DFT results

rhombohedral Cd₄SSe₂Te (space group R3m, rhombohedral) was studied in r²SCAN, where its electron effective mass equals 0.09 electron masses.